Crystal & System & Functional & Remark & Result \\
\hline
amorphous SiO$_{2}$ surface with an OH density of 4.1 nm⁻² & reaction [C2H2N3]* + Ru(tmm)(CO)3 → [C2H2N3]Ru(tmm)(CO)2* + CO (Ru(tmm)(CO)3 = tricarbonyl(trimethylenemethane)ruthenium) at a full inhibitor layer of 1,2,4-triazole (bound by triazole + OH* → C2H2N3* + H2O; 3.4 per nm²), 1.45 nm² periodic slab, gas held at 10 Pa & transition-state theory on optB88-vdW//r2SCAN+rVV10 & not checked against measurements; an unconfirmed saddle; one patch of a glass that a learned potential made; the slab has a lower form; with estimated vibrations & log10 of the site-normalised net rate (s⁻¹) at 150 °C, parallel reactions not considered -14.6; log10 of the site-normalised net rate (s⁻¹) at 250 °C, parallel reactions not considered -12.1; log10 of the site-normalised net rate (s⁻¹) at 350 °C, parallel reactions not considered -10.4 \\
a-Si$_{3}$N$_{4}$ surface bearing 4.3 NH$_{2}$ groups and 4.3 NH groups per nm² & reaction N-H* + Hf(MeCp)2Me2 → N-Hf(MeCp)Me2* + MeCpH (Hf(MeCp)2Me2 = dimethylbis(methylcyclopentadienyl)hafnium), 2.33 nm² periodic slab, gas held at 10 Pa & transition-state theory on optB88-vdW//r2SCAN+rVV10 & r2SCAN+rVV10 missed its lab check on sticking probabilities; its edge-sharing tetrahedra may be unusually reactive; one patch of a glass that a learned potential made; the slab has a lower form; with estimated vibrations & log10 of the site-normalised net rate (s⁻¹) at 150 °C, parallel reactions not considered -12.7; log10 of the site-normalised net rate (s⁻¹) at 250 °C, parallel reactions not considered -10.9; log10 of the site-normalised net rate (s⁻¹) at 350 °C, parallel reactions not considered -9.7; log10 of the site-normalised net rate (s⁻¹) at 450 °C, parallel reactions not considered -8.8 \\
amorphous Al$_{2}$O$_{3}$ surface with an OH density of 7.2 nm⁻² & reaction O-H* + MoO2Cl2 → O-MoO2Cl* + HCl at a full inhibitor layer of 1,2-ethanedithiol (bound by ethanedithiol + OH* → C2H5S2* + H2O; 2.7 per nm²), less one molecule per cell,, 1.11 nm² periodic slab, gas held at 10 Pa & transition-state theory on rev-vdW-DF2//r2SCAN+rVV10 & not checked against measurements; one patch of a glass that a learned potential made; the slab has a lower form; with estimated vibrations & log10 of the site-normalised net rate (s⁻¹) at 250 °C, parallel reactions not considered 1.4; log10 of the site-normalised net rate (s⁻¹) at 400 °C, parallel reactions not considered 0.7; log10 of the site-normalised net rate (s⁻¹) at 550 °C, parallel reactions not considered 0.3 \\
amorphous HfO2 with 6.7 OH per nm² & reaction [C4H7O2]* + HfCp(NMe2)3 → NMe2* + [C4H7O2]Hf(C5H5)(NMe2)2* (HfCp(NMe2)3 = (cyclopentadienyl)tris(dimethylamido)hafnium) at a full inhibitor layer of butanoic acid (bound by nPrCOOH + OH* → C4H7O2* + H2O; 5.0 per nm²), less one molecule per cell,, 1.19 nm² cell, gas at 10 Pa & transition-state theory on r2SCAN+rVV10 & not checked against measurements; from a constrained structure, not a true saddle; one patch of a glass that a learned potential made; the final products' energy is unknown; with estimated vibrations & log10 of the site-normalised net rate (s⁻¹) at 150 °C, parallel reactions not considered -42.7; log10 of the site-normalised net rate (s⁻¹) at 250 °C, parallel reactions not considered -35.4; log10 of the site-normalised net rate (s⁻¹) at 350 °C, parallel reactions not considered -30.5 \\
Cu (111), bare & reaction HfCp(NMe2)3 → Hf(C5H5)(NMe2)2* + NMe2* (HfCp(NMe2)3 = (cyclopentadienyl)tris(dimethylamido)hafnium) at a full inhibitor layer of CF3COOH (bound by CF3COOH → C2O2F3* + ½ H2; 6.1 per nm²), less one molecule per cell,, 1.48 nm² periodic slab, gas held at 10 Pa & transition-state theory on r2SCAN+rVV10 & not checked against measurements; a surface atom is drawn up, over an unknown barrier; from a constrained structure, not a true saddle; the adsorbed precursor is ionized, so this holds only at about one per cell; the inhibitors move aside, over an unknown barrier; the product can fall back, so it assumes a further step that takes 1 s; with estimated vibrations & log10 of the site-normalised net rate (s⁻¹) at 150 °C, parallel reactions not considered -15.9; log10 of the site-normalised net rate (s⁻¹) at 250 °C, parallel reactions not considered -16.1; log10 of the site-normalised net rate (s⁻¹) at 350 °C, parallel reactions not considered -16.3 \\
TiN(111), with a full layer of O in the places of the next N, and H on one O in three, carrying the product of O-H* + MoO2Cl2 → O-MoO2Cl* + HCl & reaction MoO2Cl* + H2 → (MoO2Cl·H2)* (with its H-H bond parted), 0.93 nm² periodic slab, gas held at 10 Pa & transition-state theory on rev-vdW-DF2//r2SCAN+rVV10 & not checked against measurements; includes a surface proton's move; other bonds change too; with estimated vibrations & log10 of the site-normalised net rate (s⁻¹) at 150 °C, parallel reactions not considered -23.5; log10 of the site-normalised net rate (s⁻¹) at 250 °C, parallel reactions not considered -18.6; log10 of the site-normalised net rate (s⁻¹) at 350 °C, parallel reactions not considered -15.2; log10 of the site-normalised net rate (s⁻¹) at 450 °C, parallel reactions not considered -12.8 \\
Mo (110), bare & reaction Hf(OtBu)4 → C16H35HfO4* + H* (by C-H scission; Hf(OtBu)4 = tetrakis(tert-butoxo)hafnium), 1.54 nm² periodic slab, gas held at 10 Pa & transition-state theory on rev-vdW-DF2//r2SCAN+rVV10 & this method missed its lab check on sticking probabilities; with estimated vibrations & log10 of the site-normalised net rate (s⁻¹) at 150 °C, parallel reactions not considered 4.1; log10 of the site-normalised net rate (s⁻¹) at 250 °C, parallel reactions not considered 4.0; log10 of the site-normalised net rate (s⁻¹) at 350 °C, parallel reactions not considered 4.0; log10 of the site-normalised net rate (s⁻¹) at 450 °C, parallel reactions not considered 4.0 \\
Ru (0001), bare & reaction HfCp(OMe)3 → Hf(C5H5)(OMe)2* + OMe* (HfCp(OMe)3 = (cyclopentadienyl)trimethoxohafnium) at a full inhibitor layer of (dimethylamino)trimethylsilane (bound by SiMe3(NMe2) → SiC5H14N* + ½ H2; 1.9 per nm²), 1.57 nm² periodic slab, gas held at 10 Pa & transition-state theory on rev-vdW-DF2//r2SCAN+rVV10 & not checked against measurements; from a constrained structure, not a true saddle; the inhibitors move aside, over an unknown barrier; the product can fall back, so it assumes a further step that takes 1 s; with estimated vibrations & log10 of the site-normalised net rate (s⁻¹) at 150 °C, parallel reactions not considered -18.0; log10 of the site-normalised net rate (s⁻¹) at 250 °C, parallel reactions not considered -18.3; log10 of the site-normalised net rate (s⁻¹) at 350 °C, parallel reactions not considered -18.5 \\